{"formula": "InGaZnO4 (amorphous, low density, 5.24 g/cm³)", "case": "Zn atom (bonded to 3 O; to 4 O without the defect; 2.92 Å from the defect) at an O vacancy holding one H (charge +1; as H on metal; the missing O was bonded to 1 In and 2 Zn; nearest metals Zn at 1.8 Å, In at 2.2 Å, Zn at 2.9 Å, Ga at 3.1 Å and Ga at 3.2 Å)", "xc": "r2SCAN", "remark": "such values missed their lab check; a learned potential made the glass", "quadrupole coupling C_Q of ⁶⁷Zn [MHz]": 52.9, "field-gradient asymmetry η": 0.16}